Q: What does optB88-vdW give for the (11$\bar{2}$0) rhombohedral ZrTiN$_2$ surface [#166] (slab thickness = 4.7 Å)?
A: The work function φ is 2.92 eV.